PET-OMat-S (machine-learned potential) gives AgGaS$_{2}$ (P$\bar{4}$m2) (in the AgGaSe$_{2}$ lattice) a bulk modulus of 26 GPa. Experimentally, unstrained AgGaS2 (chalcopyrite, I-42d) has a bulk modulus of 60 GPa. MACE-MPA-0+D3(BJ) (machine-learned potential) gives LiFeO3 (R-3) a bulk modulus of 81 GPa. MACE-MPA-0 (machine-learned potential) gives FePdS$_{2}$ (P$\bar{6}$m2) (in the VPdS$_{2}$ lattice) a bulk modulus of 57 GPa. DFT (r2SCAN) gives AlNiO3 (R3c) a bulk modulus of 244 GPa. rev-vdW-DF2 gives rhombohedral YOCl a bulk modulus of 42 GPa. PET-MAD-S 1.6 (machine-learned potential) gives Ta$_{2}$TiBi (Cmcm) a bulk modulus of 117 GPa. MACE-MPA-0 (machine-learned potential) predicts that FeCo$_{3}$Ni (Pmm2) (remark: not the ground state) has a bulk modulus of 171 GPa. MACE-MPA-0 (machine-learned potential) predicts that CoCu$_{4}$ (P4$_{2}$/m) has a bulk modulus of 136 GPa. MACE-MPA-0 (machine-learned potential) gives MnPtAl (P63/mmc) a bulk modulus of 151 GPa. WC gives HfPo (P6$_{3}$/mmc) a bulk modulus of 89 GPa. DFT (PBEsol) predicts that TaMoN$_{2}$ (P$\bar{6}$m2) has a bulk modulus of 365 GPa. DFT (r2SCAN) gives Ge$_{6}$SnSSe$_{6}$ (R3m) a bulk modulus of 30 GPa. DFT (r2SCAN) gives CaBi2HfO6 (R3) a bulk modulus of 83 GPa. MACE-MPA-0 (machine-learned potential) gives RuCo$_{5}$Cu$_{2}$ (P$\bar{6}$m2) a bulk modulus of 194 GPa. DFT (PBEsol) gives CaCdAs (C2/m) a bulk modulus of 50 GPa. DFT (r2SCAN) predicts that CaIn$_{2}$I$_{4}$ (C2/m) has a bulk modulus of 10 GPa. SevenNet-l3i5 (machine-learned potential) gives Y$_{2}$ScAlO$_{6}$ (R$\bar{3}$) a bulk modulus of 141 GPa. hybrid DFT (HSE06) predicts that LaRuFeSi$_{2}$ (I$\bar{4}$m2) has a bulk modulus of 119 GPa. DFT (r2SCAN) gives Rb$_{2}$CdPbTe$_{4}$ (I$\bar{4}$2m) a bulk modulus of 17 GPa. DFT (PBEsol) predicts that LiSr$_{2}$CuO$_{4}$ (P4/mmm) has a bulk modulus of 102 GPa. SevenNet-0 (machine-learned potential) gives PtCu15 (P-6m2) a bulk modulus of 147 GPa. SevenNet-l3i5 (machine-learned potential) gives La$_{2}$FeRhO$_{6}$ (R$\bar{3}$) a bulk modulus of 149 GPa. PET-OMat-S (machine-learned potential) predicts that TiTa$_{4}$Co$_{5}$ (P4/mmm) has a bulk modulus of 193 GPa. PET-OMat-S (machine-learned potential) predicts that NaAlS2 (I-42d) has a bulk modulus of 37 GPa.